N<sub>2</sub>H<sub>4</sub> on an initially clean (111) surface of CoSi<sub>2</sub>, topmost layers Si-Co-Si, undissociated, 0.91 molecules/nm²
functional: RPBE
shortest bond from adsorbate N to surface Si: 2.01 Å